According to DFT-PBEsol, Zr₄GaSiC₂ (P6̄m2) has an elastic tensor component C33 of 256.7 GPa, an elastic tensor component C44 of 105.8 GPa, a Poisson's ratio (Voigt–Reuss–Hill average) of 0.229, a longitudinal wave velocity of the polycrystalline aggregate of 6.691 km/s, a transverse sound velocity vt of the polycrystalline aggregate of 3.969 km/s and a θD from the mean sound velocity of 517.2 K.
At the DFT-r2SCAN level, ordered ZnS₀.₂₅Se₀.₇₅ (P3m1) shows a mass density of 5.018 g/cm³, a mean distance to the closest neighbouring atom of 2.406 Å, a cell length a of 3.951 Å, a c-axis lattice parameter of 12.98 Å and an average distance from the Zn site to its 4 nearest neighbors of 2.425 Å.
At the rigid-ion Morse (force field) level, dimagnesium titanate (Mg₂TiO₄) (Imma) shows an average volume per atom of 11.0 A^3/atom.
According to DFT (LDA), CoIrGe₂Si₂ (R3̄m) has a mean density of states in a window of roughly ±0.2 eV centred on EF of 0.383 states/eV per atom.
At the DFT (LDA) level, BaBe2As2 (I4/mmm) (on the lattice of BaBe2P2) shows a mean density of states in a window of roughly ±0.2 eV centred on EF of 0.060 states/eV per atom.
At the rVV10 level, SnPb₂O₄ (tin lead oxide) (P1) ((001) in-plane biaxial strain of +4.5%, no out-of-plane cell relaxation) (remark: without LO-TO splitting) shows a highest-frequency Γ mode without LO–TO splitting of 565 cm-1.
According to DFT-r2SCAN, ordered Ge₀.₁₂₅Si₀.₈₇₅ (Amm2) has an average volume per atom of 20.4 A^3/atom.
At the DFT-r2SCAN level, In₂Al₂SbAs₃ (P4̄m2) (-0.75% strain applied along the [001] axis) (remark: without LO-TO splitting) shows a highest-frequency Γ mode without LO–TO splitting of 353 cm-1.